Calculated properties

A 2D sheet of TaAsCl (R3m, No. 160) (3 layers thick) was studied in DFT-r2SCAN (remark: doubtful), where its work function Φ equals 5.16 eV.
Within DFT-PBE, the Sn8AuPd(010) surface (C222, No. 21) (17.4 Å thick film) is found to have a work function Φ of 3.82 eV.
Within RPBE, a film, in (110) orientation, of NbC (niobium carbide) (thickness ~13 Å, Ti replacing the outermost Nb atoms) is found to have a work function Φ of 3.42 eV.
A film, in (001) orientation, of SnAuCu (thickness ~13 Å, In replacing the outermost Sn atoms) was studied in DFT-PBE, where its work function Φ equals 4.32 eV.
Within DFT-r2SCAN, the CuCo(001) surface (P2/m, No. 10) (18.2 Å thick film) is found to have a work function Φ of 4.89 eV.
Within DFT (LDA), the Ta3TiC3(11-20) surface (R3m, No. 160) (7.7 Å thick film) is found to have a work function Φ of 4.12 eV.
The (110) surface of NbFeSb (F-43m) (10.5 Å film) was studied in DFT-r2SCAN (remark: doubtful), where its work function Φ equals 4.10 eV.
Within DFT (LDA), the ordered PbSe0.5Te0.5(11-20) surface (R-3m, No. 166) (6.6 Å thick film) is found to have a work function Φ of 4.67 eV.